DFT results

r²SCAN predicts that Nd2Ru3Ge5 [Ibam] has an orbital-resolved DOS at EF for Nd 5d (eV⁻¹ per Nd atom) of 0.14, an orbital-resolved DOS at EF for Ru 4d (eV⁻¹ per Ru atom) of 0.23, an orbital-resolved DOS at EF for Ge 4s (eV⁻¹ per Ge atom) of 0.010 and an orbital-resolved DOS at EF for Ge 4p (eV⁻¹ per Ge atom) of 0.091.
r²SCAN gives the magnesium manganese vanadium sulfide MgMnVS4 [Imm2, No. 44] an orbital-resolved DOS at EF for Mn 3d (eV⁻¹ per Mn atom) of 0.45, an orbital-resolved DOS at EF for V 3d (eV⁻¹ per V atom) of 0.88 and an orbital-resolved DOS at EF for S 3p (eV⁻¹ per S atom) of 0.28.
r²SCAN predicts that the Y-Rh-Au-In compound Y3RhAu2In3 [P-62m, No. 189] has an orbital-resolved DOS at EF for Y 4d (eV⁻¹ per Y atom) of 0.70, an orbital-resolved DOS at EF for Rh 4d (eV⁻¹ per Rh atom) of 0.50, an orbital-resolved DOS at EF for Au 5d (eV⁻¹ per Au atom) of 0.059, an orbital-resolved DOS at EF for In 5s (eV⁻¹ per In atom) of 0.026 and an orbital-resolved DOS at EF for In 5p (eV⁻¹ per In atom) of 0.49.
r²SCAN predicts that the Ba-Mg-Zn-Al compound Ba2Mg4Zn3Al [P-4m2, No. 115] has an orbital-resolved DOS at EF for Ba 5d (eV⁻¹ per Ba atom) of 1.14, an orbital-resolved DOS at EF for Zn 3d (eV⁻¹ per Zn atom) of 0.004 and an orbital-resolved DOS at EF for Al 3p (eV⁻¹ per Al atom) of 0.72.
r²SCAN predicts that the zirconium palladium germanide Zr6PdGe2 [P-62m, No. 189] has an orbital-resolved DOS at EF for Zr 4d (eV⁻¹ per Zr atom) of 1.03, an orbital-resolved DOS at EF for Pd 4d (eV⁻¹ per Pd atom) of 0.18, an orbital-resolved DOS at EF for Ge 4s (eV⁻¹ per Ge atom) of 0.008 and an orbital-resolved DOS at EF for Ge 4p (eV⁻¹ per Ge atom) of 0.13.
r²SCAN gives the scandium nickel phosphide Sc6NiP2 [P-62m, No. 189] an orbital-resolved DOS at EF for Sc 3d (eV⁻¹ per Sc atom) of 0.74, an orbital-resolved DOS at EF for Ni 3d (eV⁻¹ per Ni atom) of 0.25 and an orbital-resolved DOS at EF for P 3p (eV⁻¹ per P atom) of 0.055.
r²SCAN predicts that the Ni-Pd-Al compound Ni3PdAl4 [P4/mmm, No. 123] has an orbital-resolved DOS at EF for Ni 3d (eV⁻¹ per Ni atom) of 0.46, an orbital-resolved DOS at EF for Pd 4d (eV⁻¹ per Pd atom) of 0.19 and an orbital-resolved DOS at EF for Al 3p (eV⁻¹ per Al atom) of 0.25.
r²SCAN predicts that SrMgIn4 [Immm] has an orbital-resolved DOS at EF for Sr 4d (eV⁻¹ per Sr atom) of 0.42, an orbital-resolved DOS at EF for In 5s (eV⁻¹ per In atom) of 0.051 and an orbital-resolved DOS at EF for In 5p (eV⁻¹ per In atom) of 0.32.
r²SCAN gives Sc7Cu2Te2 [Imm2] an orbital-resolved DOS at EF for Sc 3d (eV⁻¹ per Sc atom) of 0.99, an orbital-resolved DOS at EF for Cu 3d (eV⁻¹ per Cu atom) of 0.11, an orbital-resolved DOS at EF for Te 5s (eV⁻¹ per Te atom) of 0.008 and an orbital-resolved DOS at EF for Te 5p (eV⁻¹ per Te atom) of 0.038.
r²SCAN predicts that the Ca-Mg-Ga compound CaMgGa6 [Pmm2, No. 25] has an orbital-resolved DOS at EF for Ca 3d (eV⁻¹ per Ca atom) of 0.33, an orbital-resolved DOS at EF for Ga 4s (eV⁻¹ per Ga atom) of 0.073 and an orbital-resolved DOS at EF for Ga 4p (eV⁻¹ per Ga atom) of 0.24.
r²SCAN gives Sc4SnCBi [Cmcm, No. 63] an orbital-resolved DOS at EF for Sc 3d (eV⁻¹ per Sc atom) of 1.14, an orbital-resolved DOS at EF for Sn 5s (eV⁻¹ per Sn atom) of 0.008, an orbital-resolved DOS at EF for Sn 5p (eV⁻¹ per Sn atom) of 0.087, an orbital-resolved DOS at EF for C 2p (eV⁻¹ per C atom) of 0.036, an orbital-resolved DOS at EF for Bi 6s (eV⁻¹ per Bi atom) of 0.006 and an orbital-resolved DOS at EF for Bi 6p (eV⁻¹ per Bi atom) of 0.048.
r²SCAN predicts that the zirconium nickel arsenide ZrNiAs [P-6m2, No. 187] has an orbital-resolved DOS at EF for Zr 4d (eV⁻¹ per Zr atom) of 1.19, an orbital-resolved DOS at EF for Ni 3d (eV⁻¹ per Ni atom) of 0.54, an orbital-resolved DOS at EF for As 4s (eV⁻¹ per As atom) of 0.010 and an orbital-resolved DOS at EF for As 4p (eV⁻¹ per As atom) of 0.076.
r²SCAN gives Ta2FeCo3 [R-3m] an orbital-resolved DOS at EF for Ta 5d (eV⁻¹ per Ta atom) of 1.07, an orbital-resolved DOS at EF for Fe 3d (eV⁻¹ per Fe atom) of 0.55 and an orbital-resolved DOS at EF for Co 3d (eV⁻¹ per Co atom) of 0.81.
r²SCAN predicts that La2Mn12P7 [P-6] has an orbital-resolved DOS at EF for La 5d (eV⁻¹ per La atom) of 0.51, an orbital-resolved DOS at EF for La 4f (eV⁻¹ per La atom) of 0.11, an orbital-resolved DOS at EF for Mn 3d (eV⁻¹ per Mn atom) of 0.68 and an orbital-resolved DOS at EF for P 3p (eV⁻¹ per P atom) of 0.086.
r²SCAN gives WAl3 [C2/m] an orbital-resolved DOS at EF for W 5d (eV⁻¹ per W atom) of 0.059 and an orbital-resolved DOS at EF for Al 3p (eV⁻¹ per Al atom) of 0.022.
r²SCAN predicts that BaPd2SnS4 [I-42m] has an orbital-resolved DOS at EF for Ba 5d (eV⁻¹ per Ba atom) of 0.041, an orbital-resolved DOS at EF for Pd 4d (eV⁻¹ per Pd atom) of 0.36, an orbital-resolved DOS at EF for Sn 5s (eV⁻¹ per Sn atom) of 0.065, an orbital-resolved DOS at EF for Sn 5p (eV⁻¹ per Sn atom) of 0.068 and an orbital-resolved DOS at EF for S 3p (eV⁻¹ per S atom) of 0.15.